First-principles data

- amorphous HfO2 with 6.7 OH per nm², reaction O-H* + HfCp2Cl2 → O-Hf(C5H5)2Cl* + HCl (HfCp2Cl2 = dichlorobis(cyclopentadienyl)hafnium), 1.19 nm² cell, gas at 10 Pa: transition-state theory on optB88-vdW//r2SCAN+rVV10 (remark: r2SCAN+rVV10 missed its lab check on sticking probabilities; one patch of a glass that a learned potential made) Arrhenius activation energy for reaction from the adsorbed state (250 °C) 0.73 eV, log10 k_fwd (k_fwd in s⁻¹, adsorbed reactant) at 250 °C 6.3, log10(k_rev/s⁻¹) at 250 °C 11.2, log10 of the reactive sticking coefficient at 250 °C 0.0
- amorphous Si3N4, surface groups: 4.3 NH2/nm² + 4.3 NH/nm², reaction N-H* + Ru(EtCp)2 → N-Ru(EtCp)* + EtCpH (Ru(EtCp)2 = bis(ethylcyclopentadienyl)ruthenium) at a full inhibitor layer of 1,2,4-triazole (bound by triazole + NH2* → C2H2N3* + NH3; 3.4 per nm²), less one molecule per cell,, surface cell area 1.16 nm², p = 10 Pa: transition-state theory on rev-vdW-DF2//r2SCAN+rVV10 (remark: not checked against measurements; its edge-sharing tetrahedra may be unusually reactive; one patch of a glass that a learned potential made; the slab has a lower form; with estimated vibrations) Arrhenius activation energy for reaction from the adsorbed state (250 °C) 2.94 eV, log10 k_fwd (k_fwd in s⁻¹, adsorbed reactant) at 250 °C -15.4, log10(k_rev/s⁻¹) at 250 °C 5.2, Arrhenius activation energy of the gaseous product's desorption step, 250 °C 0.66 eV, log10 of the rate coefficient for desorption of the gaseous product in s⁻¹ at 250 °C 12.0, log10 of the reactive sticking coefficient at 250 °C -25.5
- amorphous SiO2 with 4.1 OH per nm², reaction O-H* + Hf(MeCp)2Me(OMe) → O-Hf(MeCp)2Me* + MeOH (Hf(MeCp)2Me(OMe) = methoxo(methyl)bis(methylcyclopentadienyl)hafnium) at a full inhibitor layer of (dimethylamino)trimethylsilane (bound by SiMe3(NMe2) + H* → SiC3H9* + C2H7N; 2.8 per nm²), less one molecule per cell,, 1.45 nm² cell, gas at 10 Pa: transition-state theory on rev-vdW-DF2//r2SCAN+rVV10 (remark: not checked against measurements; an unconfirmed saddle; one patch of a glass that a learned potential made; the slab has a lower form; with estimated vibrations) Arrhenius activation energy for reaction from the adsorbed state (250 °C) 0.78 eV, log10 k_fwd (k_fwd in s⁻¹, adsorbed reactant) at 250 °C 3.3, log10(k_rev/s⁻¹) at 250 °C 12.4, log10 of the reactive sticking coefficient at 250 °C -8.6
- clean TiN(100), reaction C5H4N* + H2O → pyridine + OH* at a full inhibitor layer of pyridine (bound by pyridine → C5H4N* + ½ H2; 4.5 per nm²), surface cell area 1.78 nm², p = 10 Pa: transition-state theory on r2SCAN+rVV10 (remark: this method missed its lab check on layers' densities and losses) Arrhenius activation energy for reaction from the adsorbed state (250 °C) 0.18 eV, log10 of the prefactor of the reaction from the adsorbed state in s⁻¹ at 250 °C 12.8, log10 k_fwd (k_fwd in s⁻¹, adsorbed reactant) at 250 °C 11.0, log10(k_rev/s⁻¹) at 250 °C 3.2, Arrhenius activation energy of the gaseous product's desorption step, 250 °C 1.14 eV, log10 of the attempt frequency for desorption of the volatile product in s⁻¹ at 250 °C 17.7
- amorphous Al2O3 with 7.2 OH per nm², reaction [C4H9O3P]H* + Ru(EtCp)2 → [C4H9O3P]Ru(EtCp)* + EtCpH (Ru(EtCp)2 = bis(ethylcyclopentadienyl)ruthenium) at a full inhibitor layer of butylphosphonic acid (bound by BuPO3H2 + OH* → PC4H10O3* + H2O; 5.4 per nm²), 1.11 nm² cell, gas at 10 Pa: transition-state theory on optB88-vdW//r2SCAN+rVV10 (remark: not checked against measurements; an unconfirmed saddle; one patch of a glass that a learned potential made; the reference layer relaxed to a lower form; the slab has a lower form; with estimated vibrations) Arrhenius activation energy for reaction from the adsorbed state (250 °C) 3.31 eV, log10 k_fwd (k_fwd in s⁻¹, adsorbed reactant) at 250 °C -20.0, log10(k_rev/s⁻¹) at 250 °C 7.6, log10 of the reactive sticking coefficient at 250 °C -29.8
- clean W(110), reaction HfCp(NMe2)3 → C11H22HfN3* + H* (by C-H scission; HfCp(NMe2)3 = (cyclopentadienyl)tris(dimethylamido)hafnium) at a full inhibitor layer of 1,3-dimethylimidazol-2-ylidene (bound by IMe → C5H7N2* + ½ H2; 3.4 per nm²), less one molecule per cell,, surface cell area 1.48 nm², p = 10 Pa: transition-state theory on rev-vdW-DF2//r2SCAN+rVV10 (remark: not checked against measurements; its electronic state is in doubt; with estimated vibrations) Arrhenius activation energy for reaction from the adsorbed state (250 °C) 0.22 eV, log10 k_fwd (k_fwd in s⁻¹, adsorbed reactant) at 250 °C 6.1
- clean Ru(0001), reaction Ru(tmm)(CO)3 → C7H5O3Ru* + H* (by C-H scission; Ru(tmm)(CO)3 = tricarbonyl(trimethylenemethane)ruthenium) at a full inhibitor layer of benzaldehyde (bound by benzaldehyde → C7H5O* + ½ H2; 2.5 per nm²), less one molecule per cell,, surface cell area 1.57 nm², p = 10 Pa: transition-state theory on optB88-vdW//r2SCAN+rVV10 (remark: not checked against measurements; with estimated vibrations) Arrhenius activation energy for reaction from the adsorbed state (250 °C) 0.69 eV, log10 k_fwd (k_fwd in s⁻¹, adsorbed reactant) at 250 °C 5.8, log10(k_rev/s⁻¹) at 250 °C 9.1, log10 of the reactive sticking coefficient at 250 °C -4.5